* encounter complex in the gas-phase protolytic reaction of InF3 with HI yielding InF2I and HF, singlet state: ωB97X-D3(BJ) entropy at 298 K and 1 bar relative to the separated reactants -109.7 J/(mol K), total Hirshfeld charge on the first reactant's atoms -0.33 e
* O_i defect in amorphous In-Ga-Zn oxide, cation ratio In:Ga:Zn = 1:1:2, at a site where it rests at charge 0 as a peroxide ion, with O bonded to Ga at 1.90 Å, In at 2.47 Å, and O bonded to Ga at 1.89 Å, Zn at 2.03 Å: DD-PBE0 (remark: a learned potential made the glass; not checked against measurements, and a related check on crystals missed; a single hole may be bound too weakly; one site in one model; includes a lasting rearrangement of the glass; a lower form of another sort isn't counted) transition level below conduction band (-1/-2) 2.13 eV, transition level above valence band (-1/-2) 1.42 eV
* gas-phase reaction Al(SiCl3)Cl2 → AlCl2 + SiCl3: a collision-limit estimate on PBE0-D3(BJ) (remark: not checked against measurements) log10 of an upper bound on the high-pressure rate constant in s⁻¹ (200 °C) -12.4, log10 of an upper bound on the high-pressure rate constant in s⁻¹ (300 °C) -7.0, log10 of an upper bound on the high-pressure rate constant in s⁻¹ (400 °C) -3.2
* polar orthorhombic Hf0.5Zr0.5O2 (space group 29) with cation-site Al at 6.25% and compensating O vacancies on 1.56% of the O sublattice, ε = -3% (biaxial), (001) film, Hf15Zr15Al2O63 SQS supercell, uniform P reversal, spacer and polar layers trading places: r2SCAN meta-GGA (remark: not checked against measurements) switching barrier 52.6 meV per formula unit, energy of the reversed state relative to the start, with the dopants left in place 34.8 meV per formula unit, spontaneous polarization (half the charge switched along c) 51.4 μC/cm²
* Ru (P63/mmc), in compression along [2-1-10], other stresses relaxed: r2SCAN meta-GGA (remark: past the first instability in r2SCAN) volume change (at 18% compressive strain) -1.4 %
* amorphous SiO2 surface with Si-CH3 species at an areal density of 4.1 nm⁻², Hf atom (in a molecule with no bond to the surface; bonded to 3 N and 5 C) of intact adsorbed HfCp(NMe2)3, adsorption density 0.69 nm⁻²: r2SCAN+rVV10 (remark: one small patch, and a learned potential made the glass) shortest bond length Hf-N 2.04 Å, longest bond length Hf-N 2.05 Å, shortest bond length Hf-C 2.53 Å, longest bond length Hf-C 2.58 Å, height above the adsorbate-free surface's top heavy atom 2.2 Å
* Sc,W-codoped polar orthorhombic HfO2 (Pca2₁) with 6.25% Sc and 3.12% W on the cation sites, unstressed, one Hf29Sc2WO64 special quasi-random structure, single-domain, long axis labelled 1, positive 3 along the polarization relative to the fluorite parent phase: r2SCAN+rVV10 (remark: not checked against measurements) elastic constant C44 96 GPa, elastic constant C55 95 GPa, elastic constant C66 137 GPa
* N at the fcc Rh Σ5 (310)[001] symmetric tilt GB, 1 solute atom per 0.91 nm²: r2SCAN meta-GGA (remark: not checked against measurements) free-surface segregation energy from an interstitial site in bulk Rh (negative if bound) (solute left where the cleavage finds it) -2.40 eV
* gas-phase ion-pair formation e⁻ + ZrCp2Cl2 → ZrCp2Cl⁺ + Cl⁻ + e⁻: PBE0-D3(BJ)//ωB97X-D3(BJ) (remark: not checked against measurements) thermochemical threshold energy at 0 K 6.88 eV
* phosphosilicate glass with one P to eight Si (modelled as Si32P4O74), reaction P-O + NH3 → P-NH2 + H-O of one molecule with one P-O bond, at one 1.58 Å bond picked for a low product, with the attacked P bonded to 4 O, and the leaving O to 1 P and 1 Si at an angle of 147° to the bond: r2SCAN+rVV10 (remark: this method missed its lab check on reaction energies; the glass is a bond-switching model) free energy of reaction (each gas at 1 bar, 25 °C) 0.02 eV, free energy of reaction (each gas at 1 bar, 400 °C) 0.65 eV, free energy of reaction (each gas at 1 bar, 900 °C) 1.45 eV
* boron-doped wurtzite Al0.67Sc0.33N (16.7% of cation sites), film orientation (0001), biaxial strain -2%, one Al24Sc16B8N48 SQS, switching path: uniform, via layered hexagonal: r2SCAN+rVV10 volume per cation site (at the transition state) 20.55 Å³, c/a ratio (at the transition state) 1.513, calculated band gap (at the transition state) 1.82 eV
* clean (110) facet of W, reaction SiH2(NEt2)2 → SiH(NEt2)2* + H* (SiH2(NEt2)2 = bis(diethylamino)silane) at a full inhibitor layer of aniline (bound by aniline → C6H6N* + ½ H2; 2.0 per nm²), less one molecule per cell,, 1.48 nm² slab cell, gas phase at 10 Pa: transition-state theory on optB88-vdW//r2SCAN+rVV10 (remark: not checked against measurements; with estimated vibrations) Arrhenius activation energy of the reaction from the adsorbed state (250 °C) 0.18 eV, log10 of the rate constant of the reaction from the adsorbed state in s⁻¹ (250 °C) 11.3, log10 of the reverse rate constant in s⁻¹ (250 °C) 11.5, log10 of the reaction probability per collision (250 °C) 0.0
* oxygen vacancy in amorphous In–Ga–Zn–O (In:Ga:Zn = 3:1:1), 168-atom supercell, sample 4: HSE06 + transition-state theory with r2SCAN prefactors (remark: a learned potential made the glass; not checked against measurements; the highest saddle's energy is only estimated) log10 of the defect's diffusivity in cm²/s (charge +2, at 100 °C) -17.9, log10 of the defect's diffusivity in cm²/s (charge +2, at 200 °C) -14.4, log10 of the defect's diffusivity in cm²/s (charge +2, at 300 °C) -12.2, log10 of the defect's diffusivity in cm²/s (charge +2, at 400 °C) -10.7
* monoclinic HfO2 (P21/c), Co on Hf's site, charge +1, spin 1, about C1 symmetry, nucleus: Co with 6 O at 1.83 to 2.06 Å, part of the defect and with the most spin: DD-PBE0 on HSE06 geometries (remark: not checked against measurements; a lower, rearranged state exists; the ground state is unsure) quadrupole coupling eQVzz/h of ⁵⁹Co 107 MHz
* amorphous In-Ga-Zn oxide (In:Ga:Zn = 2:1:1), Ga atom (bonded to 4 O; 3.70 Å from the defect) at an O vacancy (charge 0; the missing O was bonded to 1 In, 1 Ga and 1 Zn; nearest metals Ga at 1.5 Å, In at 1.9 Å, Zn at 2.5 Å, Ga at 3.4 Å and Zn at 3.5 Å): r2SCAN meta-GGA (remark: such values missed their lab check; a learned potential made the glass; the sign means little, as η is near 1) quadrupole coupling C_Q of ⁷¹Ga -9.3 MHz, field-gradient asymmetry η 0.93
* tetragonal polymorph of HfO2 (P42/nmc) with cerium replacing 9.38% of the host cations, σ = 0, single SQS configuration, Hf29Ce3O64: DFT-LDA shortest edge of the pseudocubic cell 5.037 Å, middle edge of the pseudocubic cell 5.049 Å, longest edge of the pseudocubic cell 5.113 Å